DFT results

We ran PET-OMAD-S+D3(BJ) (machine-learned potential) on As2S2Se (R3m) and found that its lowest ω_opt(Γ) (< 0 if imaginary) is 67.62 cm⁻¹.

We ran HSE06 hybrid DFT on Ag6CdGe (P4/mmm) (remark: doubtful: the cells may differ in a second way, such as a distortion that only some of them made, so their differences needn't come from the stated change) and found that its lowest ω_opt(Γ) (< 0 if imaginary) is 66.24 cm⁻¹.